Computed values

We ran HSE06 on AlMgS<sub>7</sub>Sm<sub>3</sub> (P6<sub>3</sub>) (remark: 4f moments left out) and found that its net magnetic moment is 0.00 μB/atom.